HSE06 with spin-orbit coupling where it matters, at 300 K gives Ba₃Y₂O₆ (I4/mmm) (carriers: electrons) a density-of-states mass of the electrons in HSE06 of 2.26 mₑ.
HSE06 with spin-orbit coupling where it matters, at 300 K predicts that Ba₂InNbO₆ (Fm3̄m) has a density-of-states mass of the electrons in HSE06 of 6.22 mₑ.
HSE06 with spin-orbit coupling where it matters, at 300 K gives layered perovskite Sr₂Nb₂O₇ (Cmc2₁) a density-of-states mass of the electrons in HSE06 of 1.46 mₑ.
HSE06 gives Ag₂Te₄O₁₁ (P1̄) a density-of-states mass of the electrons in HSE06 of 1.03 mₑ, a complexity factor of the electrons in HSE06 of 1, an electron mass in HSE06, in the lightest direction of 0.68 mₑ, an electron mass in HSE06, in the heaviest direction of 1.67 mₑ, a least vertical distance from the electrons' band to the next, near its edge, in HSE06 of 0.81 eV and an assured complexity factor of the electrons in HSE06 of 1.
HSE06 with spin-orbit coupling where it matters, at 300 K predicts that cubic PbTiO₃ has a density-of-states mass of the electrons in HSE06 of 3.79 mₑ.
HSE06 with spin-orbit coupling where it matters, at 300 K predicts that Ga₃SiCN₃ (Pm) has a density-of-states mass of the electrons in HSE06 of 0.27 mₑ.
HSE06 with spin-orbit coupling where it matters, at 300 K predicts that Mg₆TiO₈ (Fm3̄m) has a density-of-states mass of the electrons in HSE06 of 13.34 mₑ.
HSE06 with spin-orbit coupling where it matters, at 300 K gives CdSiN₂ (Pna2₁) a density-of-states mass of the electrons in HSE06 of 0.34 mₑ.
HSE06 with spin-orbit coupling where it matters, at 300 K predicts that Zn₂In₂O₅ (R3m) has a density-of-states mass of the electrons in HSE06 of 0.23 mₑ.
HSE06 with spin-orbit coupling where it matters, at 300 K gives BaZn₂O₃ (Immm) a density-of-states mass of the electrons in HSE06 of 0.33 mₑ.
HSE06 with spin-orbit coupling where it matters, at 300 K predicts that Ge₂N₃H (Cmc2₁) has a density-of-states mass of the electrons in HSE06 of 0.31 mₑ.
HSE06 with spin-orbit coupling where it matters, at 300 K predicts that Lu₃SbO₇ (Cmcm) has a density-of-states mass of the electrons in HSE06 of 0.44 mₑ.